Q: What does r2SCAN shifted to the HSE06 gap give for Mo2NpLi2O10 (#2)?
A: The optical absorption edge at 1 μm⁻¹ (direct transitions only) is 5.13 eV, the calculated absorption onset energy minus bandgap is 1.27 eV, the optical absorption edge at 10 μm⁻¹ (direct transitions only) is 5.31 eV, the 589 nm absorption coefficient due to k-conserving transitions is 0.00 per μm and the ideal solar cell efficiency for a 0.5 μm thick absorber with direct absorption only is 0.0 %.

Task: estimate the r2SCAN+rVV10 shifted to the HSE06 gap result for CaGa2Se4 (calcium selenogallate) (#97).
Answer: optical absorption edge at 1 μm⁻¹ (direct transitions only) 3.50 eV, calculated absorption onset energy minus bandgap 0.87 eV, optical absorption edge at 10 μm⁻¹ (direct transitions only) 3.75 eV, 589 nm absorption coefficient due to k-conserving transitions 0.00 per μm and ideal solar cell efficiency for a 0.5 μm thick absorber with direct absorption only 1.3 %

Task: estimate the r2SCAN+rVV10 shifted to the HSE06 gap result for ordered Rb0.25K0.75TlBr2 (#166).
Answer: optical absorption edge at 1 μm⁻¹ (direct transitions only) 4.27 eV, calculated absorption onset energy minus bandgap 0.24 eV, optical absorption edge at 10 μm⁻¹ (direct transitions only) 4.89 eV, 589 nm absorption coefficient due to k-conserving transitions 0.00 per μm and ideal solar cell efficiency for a 0.5 μm thick absorber with direct absorption only 0.0 %

Task: estimate the r2SCAN+rVV10 shifted to the HSE06 gap result for C5H6LiN3O3 (P21/c).
Answer: optical absorption edge at 1 μm⁻¹ (direct transitions only) 3.74 eV, calculated absorption onset energy minus bandgap 0.13 eV, optical absorption edge at 10 μm⁻¹ (direct transitions only) 3.74 eV, 589 nm absorption coefficient due to k-conserving transitions 0.00 per μm and ideal solar cell efficiency for a 0.5 μm thick absorber with direct absorption only 0.4 %